DFT results

## low-density non-crystalline InGaZnO4 (mass density 5.53 g/cm³), Ga atom (bonded to 4 O at 1.83 to 1.93 Å), pristine, quenched model 4
HSE06 on r2SCAN geometries results
remark: such values missed their lab check; a learned potential made the glass
⁷¹Ga C_Q: 21.3 MHz